Calculated properties

We ran DFT-r2SCAN on N_C in MgScZr2C (space group P4/mmm) (1 out of 6) and found that its DOS within ~0.4 eV of EF is 0.549 states/eV per atom.

We ran r2SCAN+rVV10 on NiAs-type TiS and found that its DOS within ~0.4 eV of EF is 0.587 states/eV per atom.